Computed values

At the HSE06 level, orthorhombic C2Li2 in Immm shows a calculated band gap of 4.68 eV. According to r2SCAN+rVV10, trigonal Cl6LiTi2 in P-31m has a calculated band gap of 0.41 eV. At the r2SCAN level, monoclinic CSi36W18 in Pm (without spin polarization) shows a calculated band gap of 0.00 eV. At the DD-RSH-CAM with spin-orbit coupling level, orthorhombic Lu2O5Zr in Cmcm shows a calculated band gap of 7.35 eV.